First-principles data

When ZrSnS4 (space group Cm) is calculated with r2SCAN+D3(BJ), the energy of mixing ΔE_mix (reference states: SnS2 and ZrS2, both in space group P63mc) is 65.85 meV atom⁻¹.